## orthorhombic Ag2InSe3 (space group Fdd2)
r2SCAN+rVV10 results
maximum ρλ over the transport axes: 46.3 ×10⁻¹⁶ Ω m²

## tetragonal ScNi2RuC (space group P4/mmm)
DFT-r2SCAN results
maximum ρλ over the transport axes: 20.9 ×10⁻¹⁶ Ω m²

## BaCuGa2Si (space group Imm2)
DFT-r2SCAN results
maximum ρλ over the transport axes: 32.3 ×10⁻¹⁶ Ω m²

## monoclinic Y2PtGe2 (space group C2/m)
DFT-r2SCAN results
maximum ρλ over the transport axes: 34.3 ×10⁻¹⁶ Ω m²
current spin polarization: 17 %

## monoclinic Ag2ZnAl (space group P2/m)
DFT-r2SCAN results
maximum ρλ over the transport axes: 10.7 ×10⁻¹⁶ Ω m²

## tetragonal Co2MnAl (space group P4/mmm)
DFT-r2SCAN results
maximum ρλ over the transport axes: 16.0 ×10⁻¹⁶ Ω m²
current spin polarization: 80 %

## tetragonal CoAl2 (space group P4/mmm)
DFT-r2SCAN results
maximum ρλ over the transport axes: 17.3 ×10⁻¹⁶ Ω m²

## Mo2Fe3Co (space group P63/mmc)
DFT-r2SCAN results
maximum ρλ over the transport axes: 15.5 ×10⁻¹⁶ Ω m²
current spin polarization: 24 %